Calculated properties

Compound  Space group  Case  Method  Result
triclinic ordered CdSi$_{0.5}$Ge$_{0.5}$P$_{1.5}$Sb$_{0.5}$  P1  -  TPSSh  theoretical minimum vertical band gap 1.302 eV
Sb2Ga2SSe5  Cm  +1.5% uniaxial strain along [001]  ωB97X  theoretical minimum vertical band gap 5.562 eV
monoclinic ordered LiHf$_{0.5}$Zr$_{1.5}$N$_{3}$  Cm  P = 6 GPa  DSH  theoretical minimum vertical band gap 3.078 eV
monoclinic Hg$_{3}$AsCl$_{3}$  Pm  -  PBEsol  theoretical minimum vertical band gap 0.364 eV
C14H16Cl2N2O6  P-1  +1.2% biaxial strain in the (100) plane  HSE06+D3(BJ)  theoretical minimum vertical band gap 2.475 eV
monoclinic ordered Al$_{0.5}$In$_{0.5}$B$_{4}$P$_{3}$Sb$_{2}$  Pm  uniaxial [010] strain of +1%  HSE06  theoretical minimum vertical band gap 0.960 eV; total energy per atom referenced to zero strain 1.054 meV per atom; uniaxial normal stress (compression negative) 2.112 GPa
cubic PbSiO$_{4}$  F$\bar{4}$3m  -  DSH  theoretical minimum vertical band gap 5.946 eV
tetragonal ordered GaP$_{0.25}$As$_{0.25}$Sb$_{0.5}$  I$\bar{4}$2m  -  evGW0@r2SCAN  theoretical minimum vertical band gap 1.199 eV
monoclinic Y$_{2}$CuAgSe$_{4}$  Pm  (001)-plane biaxial strain: +2.4%  PBE0-1/3  theoretical minimum vertical band gap 3.526 eV
monoclinic As$_{2}$SSe$_{2}$  C2/m  P = 2 GPa  rev-vdW-DF2  theoretical minimum vertical band gap 0.590 eV
tetragonal ZnAc$_{2}$O$_{4}$  I4/mmm  under biaxial strain of +1% in the (001) plane, other dimensions fixed  HSE06  theoretical minimum vertical band gap 4.420 eV; total energy per atom referenced to zero strain 2.668 meV per atom; average of the two in-plane principal stresses (tension taken as positive) 3.082 GPa
double perovskite LiLa$_{2}$NbO$_{6}$  -  +1% strain along the [001] axis, no transverse cell relaxation  MS2  theoretical minimum vertical band gap 3.877 eV